First-principles data

HISS gives Fe3O4 (I41/amd) a density of states N(E) averaged over approximately EF ± 0.4 eV of 0.168 states/eV per atom, a spin polarization near the Fermi level of -100 % and a maximum local spin moment of 4.071 μ_B. In experiments on Fe3O4 (Fd-3m), the ordered moment is 3.82 μB (single crystal, for Fe, 298 K, A (tetrahedral) site, 1.2% Ti, room temperature uncertain).
HSE gives C5 Cr1 Mo2 W2 (Amm2, orthorhombic) a density of states N(E) averaged over approximately EF ± 0.4 eV of 0.150 states/eV per atom.
optB86b-vdW predicts that Pb2 Ru1 (P4/mmm, tetragonal) has a density of states N(E) averaged over approximately EF ± 0.4 eV of 1.013 states/eV per atom.
r²SCAN gives Ge2 Mo3 Si1 Ti3 (P31m, trigonal) a density of states N(E) averaged over approximately EF ± 0.4 eV of 0.732 states/eV per atom.
HSE predicts that neutral antisite Ga on the Y sublattice (Ga(Y)) in Ga1 Sc1 Y1 (P4/nmm, tetragonal) (24-atom cell) has a density of states N(E) averaged over approximately EF ± 0.4 eV of 0.632 states/eV per atom.
LDA predicts that Ir1 Pt2 Rh1 (F222, orthorhombic) has a density of states N(E) averaged over approximately EF ± 0.4 eV of 1.400 states/eV per atom.
HSE predicts that a neutral Pd-site vacancy (V(Pd)) in Ga1 Pd2 Sr1 Zn1 (I-4m2, tetragonal) (25-atom cell) has a density of states N(E) averaged over approximately EF ± 0.4 eV of 0.367 states/eV per atom.
GGA-PBEsol gives a neutral Cu-site vacancy (V(Cu)) in Co2 Cu1 Y5 (Fmmm, orthorhombic) (32-atom cell) (remark: doubtful: it relaxed to a cell whose proportions differ from the given one's by over 8%) a density of states N(E) averaged over approximately EF ± 0.4 eV of 1.081 states/eV per atom.
OFR2 predicts that a Zr substitutional on Ta (Zr(Ta)) in Au1 Ta2 (Fmmm, orthorhombic) (8.33% Zr) has a density of states N(E) averaged over approximately EF ± 0.4 eV of 0.708 states/eV per atom.
GGA-PBEsol predicts that a neutral Mg-site vacancy (V(Mg)) (next to 7 Mg and 3 Pd) in Mg9 Pd3 Sr1 (P-1, triclinic) (26-atom cell) has a density of states N(E) averaged over approximately EF ± 0.4 eV of 0.461 states/eV per atom.
LDA gives Pd3 Pt1 Si4 Sr2 (C222, orthorhombic) a density of states N(E) averaged over approximately EF ± 0.4 eV of 0.476 states/eV per atom.
r²SCAN gives a neutral Fe-site vacancy (V(Fe)) in Al1 Fe4 Si3 (P4/mmm, tetragonal) (32-atom cell) a density of states N(E) averaged over approximately EF ± 0.4 eV of 0.454 states/eV per atom.
GGA-PBEsol predicts that Ge substituting for As in Ti3As (I-4) (25% Ge) has a density of states N(E) averaged over approximately EF ± 0.4 eV of 0.949 states/eV per atom.
HSE predicts that a neutral C interstitial (C(i)) in C1 N4 Y5 (R-3m, rhombohedral) (30-atom cell) has a density of states N(E) averaged over approximately EF ± 0.4 eV of 0.088 states/eV per atom.
r2SCAN+rVV10 gives a Ge substitutional on Ni (Ge(Ni)) in L12 Ni3Fe (Pm-3m, cubic) (1 in 24) a density of states N(E) averaged over approximately EF ± 0.4 eV of 0.669 states/eV per atom, a spin polarization near the Fermi level of -57.23 % and a maximum local spin moment of 3.202 μ_B.
MS-B86bl predicts that a Sr substitutional on Ca (Sr(Ca)) in Bi1 Ca2 Pd3 (R-3m, rhombohedral) (6.25% Sr) has a density of states N(E) averaged over approximately EF ± 0.4 eV of 0.446 states/eV per atom.